Simulation summary

BaO2 (Cmce), neutral barium vacancy (site 1 of 2), oxygen-rich, 24 atoms/cell; r²SCAN; formation energy: 1.22 eV
CuCoNiO4 (Imma), neutral copper vacancy, supercell size: 28 atoms; r2SCAN+rVV10; cell spin magnetic moment: 1 μ_B; maximum local spin moment: 0.583 μ_B